Calculated properties

At the OFR2 level, diiron arsenide in #189 shows a density of 8.47 g/cc and a N(EF) of 0.53 per eV per atom.
At the r2SCAN, against HSE06's band edges level, Li on Be's site in CuMg7Zn8Be15AlTe32 in P-42m shows an acceptor level above the VBM of 0.63 eV, a depth ΔE of the deepest defect level from the closer of Ec and Ev of 0.63 eV, a photon energy at the acceptor emission maximum of 2.06 eV and a classical carrier capture barrier ΔEb of 7.04 eV.
At the r2SCAN+rVV10 level, Zn6Sn5SiSb3As9 in #1 (no spin) shows a volume of 25.8 A^3/atom.
Experiment gives TeO2 (P41212) an optical gap of 3.5 eV. At the HSE06 level, γ-tellurium(IV) oxide shows a computed electronic band gap of 4.25 eV.
According to r2SCAN+rVV10, ordered In0.875Al0.125As in #5 has a net magnetic moment μ of 0.00 Bohr magnetons per atom.
According to r2SCAN, cesium stannate in #36 has a volume of 25.5 A^3/atom.
According to the study of a defect (r2SCAN+rVV10, against HSE06's band edges, with one trapped carrier's self-interaction removed), magnesium replacing aluminum in CsAlTe2 in #15 has a defect formation energy at mid-gap under the most favorable growth conditions of -0.06 eV.
According to r2SCAN+rVV10, GaAlS3 in #36 has an E_exf per unit area of 17.9 meV/Å².
According to r2SCAN, Ni2IrPt in #123 has a ΔHf of -0.04 eV atom⁻¹.
At the r2SCAN+rVV10 level, ordered Li2Hg0.5Cd0.5SnS4 in #81 shows a density of 3.84 g/cc, an E_hull (compound itself excluded from the hull) of 4 meV atom⁻¹ and an E_coh of 3.44 eV atom⁻¹.
According to r2SCAN, La2CdAs4 in #4 has a ΔHf of -1.09 eV atom⁻¹.
According to r2SCAN+rVV10, Na2PSe2S in #12 has a ΔHf of -0.90 eV atom⁻¹.
At the DD-r2SCANH with spin-orbit coupling level, CuBe2AlTe4 in #121 shows a DD-r2SCANH minimum direct gap minus fundamental gap of 0.14 eV.
According to r2SCAN, Nb2Co12P7 in P-6 has a largest local moment of 1.26 Bohr magnetons, a magnetization of 0.49 T, an absolute spin polarisation at the Fermi level of 3 % and an E(lowest non-FM order) − E(FM) of 26 meV per magnetic atom.
According to RPBE, the (101) surface of ScCoGa in Pnma has a N adsorption energy (RPBE) of -1.16 eV.
At the r2SCAN+rVV10 level, CsCa2Cl5 in #2 shows a computed electronic band gap of 6.02 eV.
At the r2SCAN level, Ba5LaTh25P32 in #10 shows a volume of 27.4 A^3/atom.
According to r2SCAN+rVV10, KBiTe2 in #166 has a ΔHf of -0.73 eV atom⁻¹.
At the r2SCAN level, Ti4MoN5 in #87 shows a net magnetic moment μ of 0.00 Bohr magnetons per atom.
According to r2SCAN, a TiTaC2(100) slab in #141 has a specific surface energy of 1.72 J/m^2.
At the HSE06 level, Nd7VO4Se8 in #55 (remark: 4f levels left out) shows a computed electronic band gap of 2.29 eV.
At the r2SCAN level, TaRu7 in P-6m2 shows a density of 13.16 g/cc, an E_hull (compound itself excluded from the hull) of 39 meV atom⁻¹, an E_coh of 6.60 eV atom⁻¹ and a N(EF) of 1.02 per eV per atom.
At the PBEsol level, Ta2WC3 in #186 shows a bulk modulus of 360 GPa.
At the r2SCAN level, a CoNiSn3(100) slab in #58 (remark: on (100), S next to Sn, H to Ni) shows an energy barrier for H2S dissociation from the molecularly adsorbed state (r²SCAN) of 0.41 eV, a r2SCAN activation energy for H2S dissociation from the gas phase of 0.26 eV, a r2SCAN energy of H2S fragments coadsorbed on neighboring sites of -0.57 eV and an ETS(H2S dissociation, r²SCAN) of 0.26 eV.